DFT (r2SCAN) run on LiSn3 [R-3m] finished: mass per unit volume = 5.04 g/cm³, E_hull (compound itself excluded from the hull) = 50 meV per atom, DOS at the Fermi level = 0.05 per eV per atom
DFT (r2SCAN) run on hexagonal BaIr2Al9 [P6/mmm, #191] finished: mass per unit volume = 5.45 g/cm³, E_hull (compound itself excluded from the hull) = -33 meV per atom, cohesive energy of the solid = 4.68 eV/atom, DOS at the Fermi level = 0.13 per eV per atom